Simulation summary

compound  system  method  remark  segregation energy at the most stable site, relative to an interstitial site in bulk WSi2 (negative = favourable) [eV]
interstitial O at the (211) twin boundary in C11b WSi2  one solute atom per 0.85 nm²  PBEsol  not checked against measurements  -2.02